Computed values

r2SCAN+rVV10 gives β-Mg2V2O7 (remark: doubtful) a directionally averaged hole effective mass (harmonic mean) of 2.472 m_e.
r2SCAN+D3(BJ) gives C10H8N2S2 in No. 14 (under 4.5 GPa) a directionally averaged hole effective mass (harmonic mean) of 1.151 m_e.
PBEsol+D3 predicts that Zn2Si2P3Bi in No. 5 has a directionally averaged hole effective mass (harmonic mean) of 0.199 m_e.
rev-vdW-DF2 gives C2I4O2Pt2 in No. 15 (+1.6% biaxial strain in (010), no Poisson relaxation) (remark: doubtful) a directionally averaged hole effective mass (harmonic mean) of 1.999 m_e.